First-principles data

Crystal	System	Theory	Remark	Dopant or impurity segregation energy, bulk Rh substitutional site as zero (negative if trapped) [eV]
Sn at the Σ7 (321)[-111] symmetric tilt grain boundary in fcc Rh	substituting for Rh 2.4 Å from the boundary plane, one solute atom per 0.81 nm²	r2SCAN	this method missed its lab check	-0.08